DFT results

At the RPBE//rev-vdW-DF2 level, the reaction CH3NCCH2* + O* → CH3NCCH* + OH* on Ru(10-11) shows an activation barrier from reactants adsorbed at infinite separation of 1.55 eV. According to optB88-vdW//rev-vdW-DF2, the CCHC(C)O + O → CCC(C)O + OH reaction with all species adsorbed on Mo(321) (remark: the same calculation in rev-vdW-DF2 missed its lab check) has an activation barrier from reactants adsorbed at infinite separation of 1.90 eV. At the r2SCAN+rVV10//rev-vdW-DF2 level, the reaction Rh(MeCp)(chd)* + H* → Rh(chd)* + MeCpH* on Rh(111) (MeCpH: 1-methylcyclopentadiene, chd: 1,3-cyclohexadiene) (remark: the same calculation in rev-vdW-DF2 missed its lab check; the saddle is only one stage's, and another may be higher; DFT didn't follow the whole path; the saddle is mainly another motion than the bond's breaking; the slab's lower magnetic state isn't used) shows an activation barrier from reactants adsorbed at infinite separation of 0.99 eV. At the rev-vdW-DF2 level, the reaction Zn(C2H5)* + H* → Zn* + C2H6* on Ir(111) (remark: this method missed its lab check) shows an activation barrier from reactants adsorbed at infinite separation of 1.02 eV. At the r2SCAN+rVV10//rev-vdW-DF2 level, the reaction CuCl* + B* → Cu* + BCl* on Cu(111) (remark: the same calculation in rev-vdW-DF2 missed its lab check; the saddle is only one stage's, and another may be higher; a lower minimum lies just before the saddle; DFT didn't follow the whole path; the top lies below the separated reactants or products) shows an activation barrier from reactants adsorbed at infinite separation of -0.11 eV. According to optB88-vdW//rev-vdW-DF2, the reaction TaBr5* + AlH2* → TaBr4* + AlH2Br* on Al-terminated Al3Ta(110) (remark: the same calculation in rev-vdW-DF2 missed its lab check; only an estimate, as no saddle converged; the top lies below the separated reactants or products) has an activation barrier from reactants adsorbed at infinite separation of -0.02 eV.